Computed values

- MoAsO4 [No. 14]: r2SCAN+U density ρ 4.62 g/cm^3, energy above the convex hull of competing phases 46 meV/atom
- GdSbO3 [No. 11]: r²SCAN density ρ 6.85 g/cm^3, energy above the convex hull of competing phases 134 meV/atom, energy of cohesion 5.53 eV atom⁻¹
- Pt3NiCoMo2 [No. 8]: r²SCAN density ρ 15.11 g/cm^3, energy above the convex hull of competing phases 101 meV/atom, energy of cohesion 5.56 eV atom⁻¹, D(EF) 0.71 per eV per atom
- AuGe2O3(BO3) [C2/c]: r²SCAN density ρ 6.29 g/cm^3, energy above the convex hull of competing phases 81 meV/atom, energy of cohesion 5.10 eV atom⁻¹
- Ag2ZnRuO4 [C2/m]: r²SCAN density ρ 7.88 g/cm^3, energy above the convex hull of competing phases 222 meV/atom, energy of cohesion 3.80 eV atom⁻¹, D(EF) 0.41 per eV per atom
- HfNi2BaO6 [No. 71]: r2SCAN+U density ρ 6.81 g/cm^3
- Mn3(P2S6)S [P3m1]: r2SCAN+rVV10 density ρ 2.82 g/cm^3, energy above the convex hull of competing phases 147 meV/atom, energy of cohesion 3.85 eV atom⁻¹
- Hg4SiO4 [No. 2]: r2SCAN+rVV10 density ρ 9.62 g/cm^3, energy above the convex hull of competing phases 20 meV/atom, energy of cohesion 3.36 eV atom⁻¹